Simulation summary

Calculations on Cl trapped at a vacancy of Ni in NiAl (Pm-3m) (Cl next to 8 Al and 6 Ni, including the vacancy's formation, Cl taken from Cl2 gas, removed Ni referred to the pure element) with RPBE on rescaled r2SCAN geometries (remark: not checked against measurements) yield an E_sol (no ZPE) of 3.65 eV and a zero-point-corrected dissolution energy (zero-point term from r²SCAN) of 3.65 eV.
With DFT-PBEsol, we obtain for co-substituted antipolar Pbca-HfO₂ with Y at a cation fraction of 12.5% and F at an anion fraction of 6.25% (σ = 0, single SQS configuration, Hf₂₈Y₄O₆₀F₄) (remark: not checked against measurements) a ΔE vs. Pca2_1 of -12.9 meV per formula unit.
Calculations on the reaction 4 Al(CH3CH(CH2)CH3)3(g) + 1/2 [RhCl3]2(g) → RhAl(s) + 3 Al(CH3CH(CH2)CH3)2Cl(g) + 6 CH3C(CH2)CH3(g) + 3 H2(g) with CCSD(T) with measured sublimation enthalpies and rev-vdW-DF2's formation energy of the solid yield an enthalpy change of the reaction at 298 K of -4.50 eV.
With PBEsol on rescaled r2SCAN geometries, we obtain for the substitutional Si-P pair (both on Cu sites) in cubic copper (No. 225) (108-site supercell, pair separation 2.89 Å, lattice-site separation 2.53 Å, 4 common host neighbors) (remark: the same calculation in r2SCAN missed its lab check on indium's pairs in Cu and Ag) a binding energy E_b (positive values indicate an attractive interaction) of -0.207 eV.
With RPBE, we obtain for the (122) twin boundary in NiSi of MnP structure type (remark: not checked against measurements) a GB energy of 0.869 J/m^2.
Calculations on the surface reaction CH₂C(C)NCHC_ads → CHC(C)NCHC_ads + H_ads on single-crystal Ni(111) with RPBE//rev-vdW-DF2 yield an activation energy (E_a) relative to the adsorbed reactant state of 0.75 eV.
Calculations on a free-standing (001) film of 6 cation layers cut from polar orthorhombic (Pca21) HfO2 (polar axis c, 1×2 cell, with 2 × (OH⁻ added on the positive face and H⁺ added on the negative face), doped with 1 Be for Hf and 1 O vacancy per 52 Å² cell, dopants in the outermost cation layer at the polarization's negative face) with r2SCAN+rVV10 (remark: not checked against measurements; includes a lasting rearrangement of the host) yield a solution energy (taking up wurtzite BeO and giving off monoclinic HfO2) of 0.092 eV per Be.
With RPBE+D4, we obtain for interstitial H at the coincidence interface of Al3Sc(111) with two sheets of graphene (one solute atom per 0.87 nm², matched at 3:16 surface cells, rotated by 30°, graphene strained by 1.8% and 1.8%) (remark: not checked against measurements; an idealized interface, with no sites tried inside the graphene) a segregation energy of the most favorable segregation site, with respect to an interstitial site in bulk Al₃Sc (negative for binding) of -1.10 eV.
With transition-state theory on r2SCAN+rVV10 (no better than guessing on published processes), we obtain for the initial uptake of (2,4-dimethylpentadienyl)(ethylcyclopentadienyl)ruthenium after the inhibitor butylphosphonic acid (100 Pa; a layer with a one-molecule gap in each cell wherever it stays, which leaves SiOCH with none) on pristine Ru(0001) against a methylated amorphous SiO₂ model of SiOCH bearing 2.8 Si-CH₃ and 1.4 OH groups per nm² (precursor pressure of 10 Pa) (remark: this method missed its lab check on sticking probabilities; first steps on ideal surfaces, not a film's selectivity; one patch of a glass that a learned potential made; the slab may have a lower form; this approach missed its lab check on selectivity; uptake on Ru(0001) is rough; uptake on SiOCH may be too low) a log10[uptake rate on Ru(0001) / uptake rate on SiOCH] at 250 °C of -18.1.
With HSE06 ΔSCF on r2SCAN geometries, we obtain for a Zn atom (with a share of the trapped electrons; neighbours O at 1.95, 1.97 and 2.02 Å; nearest metal Ga at 2.54 Å; 1.49 Å from the defect) at an O vacancy (charge 0; the missing O was bonded to 1 In, 1 Ga and 2 Zn; nearest metals Ga at 1.5 Å, Zn at 1.5 Å, In at 2.2 Å, Zn at 2.5 Å and Zn at 3.6 Å) in a-InGaZnO₄ cooled at a rate of 3 × 10¹² K/s (remark: not checked against measurements; a learned potential made the glass) a zinc 2p core-level binding energy minus its mean value in the film without defects of -0.01 eV.
Calculations on the gas-phase dissociative electron attachment e⁻ + NMe2Pr → (CH3)2NCH2CH2⁻ + CH3 (parent molecule: N,N-dimethylpropylamine) with B2GP-PLYP-D3(BJ)//ωB97X-D3(BJ) (remark: not checked against measurements) yield a thermochemical threshold E_th(0 K) of 3.53 eV.
With B3LYP-D4/C-PCM, we obtain for the intermediate in the aqueous cleavage of the Ge-H bond of GeH(SiH3)(OH)-H (a cluster model of SiGe) by HF2⁻ (3 further explicit waters, etchant at 1 mol/L, associative path; at this point: adduct) a length of the Ge–H bond to the leaving group of 1.534 Å, a Ge–F bond distance (new bond) of 2.173 Å and an angle θ between the newly formed bond and the bond to the leaving group (LG) of 85 °.